Calculated properties

Task: estimate the DFT (r2SCAN) result for a Zn atom (neighbours O at 1.84, 1.95, 2.06 and 2.15 Å; nearest metal Zn at 2.70 Å) in amorphous InGaZnO4 of low density (5.53 g/cm³) (defect-free, quenched sample 3) (remark: not checked against measurements; a learned potential made the glass).
Answer: initial-state Zn 1s binding-energy shift (relative to its element's mean in the defect-free film) 0.26 eV